Task: estimate the PET-OMAD-S (machine-learned potential) result for carbon disulfide [#164] (remark: doubtful: it includes the strain energy of another functional's geometry).
Answer: energy per atom referenced to the Cmce structure 886.3 meV/atom

Task: estimate the MACE-MPA-0 (machine-learned potential) result for iron disilicide [#191].
Answer: energy per atom referenced to the Cmce structure 676.9 meV/atom